First-principles data

monoclinic Sr3Fe2WO9 (C2/m), (100) surface plane, O-terminated, with O beneath by r2SCAN+U => vertical relaxation of surface oxygen (negative towards the centre of the slab) -0.14 Å
rhombohedral Ca4Ag3Bi (R-3m), (01-18) surface plane, Ag-terminated, with Ca beneath by r²SCAN => vertical relaxation of surface silver (negative towards the centre of the slab) -0.44 Å
orthorhombic Si2Te (Cmcm), (010) surface plane, Te-terminated, with Si beneath by r2SCAN+rVV10 => vertical relaxation of surface tellurium (negative towards the centre of the slab) -0.01 Å
α-Cu2P2O7 (C2/c), (001) surface, ending in Cu over 2 O by r²SCAN => vertical relaxation of surface copper (negative towards the centre of the slab) -0.81 Å
rhombohedral FeCrO3 (R-3), (01-12) surface plane, terminated by 2 O, with Fe beneath by r2SCAN+U => vertical relaxation of surface oxygen (negative towards the centre of the slab) -0.05 Å
tetragonal Sr2Pb2EuCu3O8 (P4/mmm), (001) surface plane, terminated by half a layer of Cu, with PbO beneath by r²SCAN => vertical relaxation of surface copper (negative towards the centre of the slab) -0.93 Å
rhombohedral YRh4Ga2Al (R-3m), (01-18) surface plane, Rh-terminated, with YRh2Ga2Al beneath by r²SCAN => vertical relaxation of surface rhodium (negative towards the centre of the slab) -0.37 Å
orthorhombic triiron boride (Pnma), (100) surface plane, Fe-terminated, with B beneath by r²SCAN => vertical relaxation of surface iron (negative towards the centre of the slab) -0.21 Å